| compound | case | method | density of electronic states g(E) within roughly 0.2 eV on either side of the Fermi level [states/eV per atom] | spin polarisation near the Fermi level [%] | largest single-site spin moment (m_max) [Bohr magnetons] | E(ε) − E(0) [meV per atom] | average in-plane stress (tensile positive) [GPa] |
|---|---|---|---|---|---|---|---|
| anti-ThCr2Si2-type Gd2BiO2 | +1% equibiaxial strain in (001) | r²SCAN | 0.130 | -3.06 | 6.917 | 2.309 | 1.735 |